RPBE gives Re diffusion along the Σ = 5 symmetrical [001] tilt boundary on the (310) plane in body-centred cubic Mo (remark: the same calculation in r2SCAN missed its lab check) a ΔE for moving the solute from its most stable bulk Mo site to the segregation site (negative = downhill) of -0.17 eV.
DFT (r2SCAN) gives the (100) surface plane of TiSi (titanium monosilicide) (space group Pnma) (FeB type, b < c < a, 19.5 Å slab relaxed in a 1×1 surface cell, cleaved between planes 0.96 Å apart, Ti-terminated on both sides, Ti atom 1.94 Å beneath the outermost atom) (remark: r2SCAN probably overstates the clean faces' magnetism) an atomic displacement along the outward surface normal from the bulk-truncated position of 0.00 Å, an in-plane displacement from the bulk position of 0.03 Å, a partial charge from Bader analysis of 1.18 e and a shortest titanium-silicon distance of 2.573 Å.
hybrid DFT (HSE06) predicts that a P vacancy near the Al2O3/In-terminated InP(001) interface (8.0 Å into the InP from interface 1, the upper cation-terminated (001) face of InP against Al2O3, at a site bonded to 4 In, Fermi level at the VBM of InP, against black P) (remark: one site in one model; not checked against measurements) has a defect formation energy in charge state +1 of 1.92 eV, a defect formation energy in charge state 0 of 3.03 eV and a defect formation energy in charge state -1 of 4.02 eV.
DFT (r2SCAN) gives TaC (tantalum(IV) carbide) (space group Fm-3m) (sheared along [110] on (001), cell otherwise free to relax) (remark: not checked against measurements; approximate; only a few wavevectors were tested) an ideal strength (true stress, limited by phonon instability) of 33.0 GPa and a critical engineering shear strain γc for the first lattice instability of 19.3 %.
r²SCAN+rVV10 predicts that a gain peak (mostly the N-C stretch of C bonded to two C and N) in the infrared difference spectrum (after less before, reacting groups only, field normal to the surface, 20 cm-1 line width) of the step aniline → NHPh* + H* (aniline dissociates at a bond to H) on Cu(111) (clean) (lateral cell size 0.9 nm²) (remark: not checked against measurements; the product may have lower forms) has an IR intensity increase ΔI per cell, as one line of the same peak height of 1.9 km/mol.
HSE06 on r²SCAN geometries predicts that an O atom (bonded to 2 In and 3 Zn; 3.85 Å from the defect) at an O vacancy holding one H (charge +1; as H on metal; the missing O was bonded to 2 In and 2 Zn; nearest metals Zn at 1.9 Å, In at 2.2 Å, In at 2.4 Å, Zn at 2.7 Å and Zn at 3.6 Å) in In-Zn-O in the amorphous phase (In:Zn at. ratio 1:5) (remark: such values missed their lab check; a learned potential made the glass) has a C_Q(¹⁷O) of -1.10 MHz.
RPBE on r²SCAN geometries predicts that Nb on Ta's site in amorphous Ta50Si20N30 (mean over sites) (remark: not checked against measurements; a learned potential made the glass) has an E_sub with μ_Nb and μ_Ta set to the bulk elements of -0.16 eV.
HSE06 ΔSCF on r²SCAN+rVV10 geometries gives a surface Hf atom (bonded to 6 O and H; 1.7 Å below the adsorbate-free surface's top heavy atom; one of 2 alike) beside intact adsorbed SiH2(NMe2)2 on hydroxylated monoclinic HfO2(-111), with 2.3 terminal OH and 2.3 bridging OH per nm² (coverage 0.76 per nm²) (remark: its lab check passed, but had no case like this; a bond of the surface opens; less sure for a transition metal in a compound) a ΔEB(Hf 4f7/2) relative to the substrate line of -0.01 eV.
binary-encounter-Bethe (BEB) theory on G0W0 levels//ωB97X-D3(BJ) predicts that gaseous CBr2 (name: dibromomethylene) (remark: not checked against measurements) has a σ_ion (total, electron impact, 70 eV) of 10.3 Å², a σ_ion (total, electron impact, 100 eV) of 9.71 Å², a σ_ion (total, electron impact, 200 eV) of 7.32 Å², a σ_ion (total, electron impact, 500 eV) of 4.12 Å² and a σ_ion (total, electron impact, 1000 eV) of 2.45 Å².
r²SCAN on HSE06 geometries gives the (N_{O}–H_{i}) defect complex in cubic yttrium(III) oxide (space group Ia-3) (charge -1, spin 1/2, about C1 symmetry, nucleus: Y with 6 O at 2.27 to 2.35 Å, 3.76 Å from the atom with the most spin) (remark: hardly checked against measurements for such a metal; this charge is never the stable one; the orbital term is left out, and may be large; the isotropic part lacks core polarization) a ⁸⁹Y Fermi contact coupling a_iso of -29.6 MHz and an A_dip(⁸⁹Y) (A∥ = A_iso + 2A_dip) of -1.48 MHz.
hybrid DFT (HSE06) predicts that Ag on Ti's site in tetragonal SrTiO3 (space group I4/mcm) (charge -2, spin 1/2, about Ci symmetry, nucleus: Ti with 6 O at 1.84 to 2.01 Å, 3.89 Å from the atom with the most spin, mean of 2 alike) (remark: hardly checked against measurements for such a metal; some of the distortion may be the host's own) has an A_iso(⁴⁷Ti) of -9.58 MHz and a dipolar hyperfine constant T for ⁴⁷Ti (A∥ = a_iso + 2T) of -1.59 MHz.
r²SCAN on r²SCAN+rVV10 geometries predicts that an F atom (in C4F2; bonded to C; F-C 1.35 Å) of reacted hexafluorobutadiene (split into 4 × F (on Ta) and C4F2 (on Ta)) on Ta(110) (clean surface) (θ = 0.81 nm⁻²) (remark: other products may be lower) has an atoms-in-molecules (AIM) charge on F in the ground state of -0.67 e, a QTAIM charge of F in the presence of the core hole, including the hole's charge of 0.02 e and a Bader electrons gained by the adsorbate upon core-hole creation (overestimates the charge transfer) of 0.75.